Calculated properties

Within r²SCAN, RbPdIrO6 in No. 149 is found to have a volume of 16.4 Å³ per atom. Sc8Se3S4 in C2/m was studied in r²SCAN, where its volume equals 19.7 Å³ per atom.